DFT results

(010) SrLaCuSe3 surface [P2_1/m], film 10.3 angstroms in thickness by HSE06 → mean nearest-neighbour distance 2.678 angstrom, slab thickness d between the centres of the outermost atoms 10.54 angstrom, shortest interatomic contact 2.390 angstrom
(001) YVO3 surface [Pnma], film 10.4 angstroms in thickness by r2SCAN → mean nearest-neighbour distance 2.013 angstrom, slab thickness d between the centres of the outermost atoms 9.505 angstrom, shortest interatomic contact 1.877 angstrom
(11-20) LaAu4AgGa2 surface [R-3m], film 6.7 angstroms in thickness by r2SCAN → mean nearest-neighbour distance 2.701 angstrom, slab thickness d between the centres of the outermost atoms 5.189 angstrom, shortest interatomic contact 2.575 angstrom
CaIn2Ir4Sn4 [I-42m], (001) surface, 4.8 Å film by r2SCAN → mean nearest-neighbour distance 2.695 angstrom, slab thickness d between the centres of the outermost atoms 4.006 angstrom, shortest interatomic contact 2.640 angstrom
(110) B2 iron monosilicide surface, film 17.4 angstroms in thickness by r2SCAN → mean nearest-neighbour distance 2.326 angstrom, slab thickness d between the centres of the outermost atoms 15.55 angstrom, shortest interatomic contact 2.290 angstrom
MgCd2S2Se [Imm2], (100) surface, 10.4 Å film by HSE06 → mean nearest-neighbour distance 2.487 angstrom, slab thickness d between the centres of the outermost atoms 8.847 angstrom, shortest interatomic contact 2.409 angstrom
(100) SrMg2Sn2 surface [P4/nmm], film 4.7 angstroms in thickness by r2SCAN → mean nearest-neighbour distance 2.964 angstrom, slab thickness d between the centres of the outermost atoms 3.016 angstrom, shortest interatomic contact 2.806 angstrom
TiCo [Pnma], (100) surface, 13.0 Å film by r2SCAN → mean nearest-neighbour distance 2.376 angstrom, slab thickness d between the centres of the outermost atoms 12.05 angstrom, shortest interatomic contact 2.363 angstrom
(10-10) Y6MoSb2 surface [P-62m], film 14.0 angstroms in thickness by r2SCAN → mean nearest-neighbour distance 3.068 angstrom, slab thickness d between the centres of the outermost atoms 12.21 angstrom, shortest interatomic contact 2.908 angstrom
HfTe [P4/nmm], sheet, 1 layer by r2SCAN+D3(BJ) → mean nearest-neighbour distance 2.941 angstrom, thickness between the outermost atoms 4.380 angstrom, lattice parameter a 3.699 angstrom
(010) Ag5Al surface [Cmmm], film 6.0 angstroms in thickness by r2SCAN → mean nearest-neighbour distance 2.799 angstrom, slab thickness d between the centres of the outermost atoms 3.893 angstrom, shortest interatomic contact 2.793 angstrom
CaBi [P4/mmm], (110) surface, 13.1 Å film by r2SCAN → mean nearest-neighbour distance 3.387 angstrom, slab thickness d between the centres of the outermost atoms 10.72 angstrom, shortest interatomic contact 3.329 angstrom
(11-20) CrIr surface [P-6m2], film 4.0 angstroms in thickness by r2SCAN (remark: doubtful: the cells may be in different spin or electronic states, so their differences needn't come from the stated change) → mean nearest-neighbour distance 2.627 angstrom, slab thickness d between the centres of the outermost atoms 3.381 angstrom, shortest interatomic contact 2.574 angstrom
(11-20) SrRuGe3 surface [P6_3/mmc], film 6.1 angstroms in thickness by r2SCAN → mean nearest-neighbour distance 2.559 angstrom, slab thickness d between the centres of the outermost atoms 6.664 angstrom, shortest interatomic contact 2.360 angstrom
(100) Ti5Zn2Al surface [I4/mmm], film 7.9 angstroms in thickness by r2SCAN → mean nearest-neighbour distance 2.722 angstrom, slab thickness d between the centres of the outermost atoms 5.960 angstrom, shortest interatomic contact 2.685 angstrom
(010) SrSnS2 surface [Cm], film 11.7 angstroms in thickness by HSE06 → mean nearest-neighbour distance 2.689 angstrom, slab thickness d between the centres of the outermost atoms 8.979 angstrom, shortest interatomic contact 2.576 angstrom
In4AlAs2Sb3 [Imm2], (100) surface, 4.4 Å film by r2SCAN → mean nearest-neighbour distance 2.644 angstrom, slab thickness d between the centres of the outermost atoms 3.247 angstrom, shortest interatomic contact 2.388 angstrom
Ge6SnTe8 [R-3], 2D form, 1-layer slab by r2SCAN+rVV10 → mean nearest-neighbour distance 2.715 angstrom, thickness between the outermost atoms 3.337 angstrom, lattice parameter a 9.669 angstrom
(001) Ag2GeS3 surface [P2_1/c], film 11.7 angstroms in thickness by r2SCAN → mean nearest-neighbour distance 2.301 angstrom, slab thickness d between the centres of the outermost atoms 9.919 angstrom, shortest interatomic contact 2.183 angstrom
(100) TaPd surface [P4/nmm], film 4.9 angstroms in thickness by r2SCAN → mean nearest-neighbour distance 2.680 angstrom, slab thickness d between the centres of the outermost atoms 3.457 angstrom, shortest interatomic contact 2.636 angstrom
(100) Ca3Ir2B surface [C2/c], film 13.4 angstroms in thickness by r2SCAN → mean nearest-neighbour distance 2.306 angstrom, slab thickness d between the centres of the outermost atoms 12.10 angstrom, shortest interatomic contact 1.889 angstrom
(100) ZrTiAs surface [I4/mmm], film 5.6 angstroms in thickness by r2SCAN → mean nearest-neighbour distance 2.708 angstrom, slab thickness d between the centres of the outermost atoms 4.065 angstrom, shortest interatomic contact 2.651 angstrom
(110) RuPtNi2Al4 surface [P4mm], film 10.6 angstroms in thickness by r2SCAN → mean nearest-neighbour distance 2.482 angstrom, slab thickness d between the centres of the outermost atoms 8.700 angstrom, shortest interatomic contact 2.377 angstrom
NbCrN [P4/nmm], (110) surface, 8.5 Å film by r2SCAN → mean nearest-neighbour distance 2.043 angstrom, slab thickness d between the centres of the outermost atoms 6.781 angstrom, shortest interatomic contact 1.981 angstrom